{"formula": "tetragonal Au2CaAs2", "sg": "No. 139", "xc": "DFT (PBEsol)", "ΔH_f [eV/atom]": -0.40}
{"formula": "Cu2ZnSiO4", "sg": "C2/m", "xc": "DFT-LDA", "computed minimum direct band gap [eV]": 1.657}